Calculated properties

Calculations on the 197Au Mössbauer parameters of rhombohedral Mg4Pd2PtAu in R-3m, no. 166 with r²SCAN yield a Mössbauer quadrupole splitting of gold of 0.13 mm/s, an Au-site Vzz of 1.20 ×10²¹ V/m² and an EFG asymmetry (Au) of 0.00. With r2SCAN+rVV10, we obtain for monoclinic CsCaHgBr5 in C2/c, no. 15 a Hg-site Vzz of -10.9 ×10²¹ V/m², an EFG asymmetry (Hg) of 0.02, an abs(CQ) for Hg of 102 MHz and a highest zero-field quadrupole resonance frequency of the Hg nuclei of 51.1 MHz.